LDA on r2SCAN+rVV10 geometries predicts that a free-standing (111) film of 8 cation layers cut from polar orthorhombic (Pca21) HfO2 (polar axis c, with 4 × (O replaced by 2 F) on each face per 45 Å² cell) (remark: not checked against measurements; includes the effect of the field from its faces' net charge) has a ΔE vs. bulk m-phase (P21/c) and free HF and H₂O at 0 K of -105.8 meV per cation.